zinc-blende GaAs in F-43m, No. 216, Y substitutional on Ga (Y(Ga)), global-minimum configuration found for each charge state | HSE06 | elastic dipole P at charge 0, with P_ij = P δ_ij (positive for expansion of the host): 9.4 eV